DFT results

At the MS2 level, CuBaSi2P3 in P2_1/m (remark: doubtful: it includes the strain energy of another functional's geometry) shows an E_form of -0.5 eV/atom.
At the LDA level, Ti6Al2O in P-3m1 shows an E_form of -1.0 eV/atom.